Crystal, Space group, Method, Result
BaAgMnCl6, P-31c, r2SCAN+U+rVV10, magnetisation μ0M 0.20 T; spin polarisation P(EF) 100 %
Zr2Co3Ga5, Ibam, r²SCAN, magnetisation μ0M 0.16 T; spin polarisation P(EF) 51 %
MnNi4Ir, Cmmm, r²SCAN, magnetisation μ0M 1.11 T; spin polarisation P(EF) -24 %
V4GeC2, R-3m, r²SCAN, magnetisation μ0M 0.26 T; spin polarisation P(EF) 9 %
ScZrNi, Cm, r²SCAN, magnetisation μ0M 0.094 T; spin polarisation P(EF) 11 %
MnScO3, P2_1/c, r2SCAN+U, magnetisation μ0M 0.88 T
CsNa2Pu2Br7, I4/mmm, r2SCAN+rVV10, magnetisation μ0M 0.34 T; spin polarisation P(EF) 100 %
CoNi2Pd3, Pmmn, r²SCAN, magnetisation μ0M 0.69 T; spin polarisation P(EF) -61 %
MnCu3Au4, Pmma, r²SCAN, magnetisation μ0M 0.42 T; spin polarisation P(EF) -1 %
Mn6FeCo5, Immm, r²SCAN, magnetisation μ0M 1.89 T; spin polarisation P(EF) 88 %
CoNi2Zn, Cmmm, r²SCAN, magnetisation μ0M 0.73 T; spin polarisation P(EF) -58 %
Nb5Se8, P6_3/mmc, r²SCAN, magnetisation μ0M 0.062 T; spin polarisation P(EF) 22 %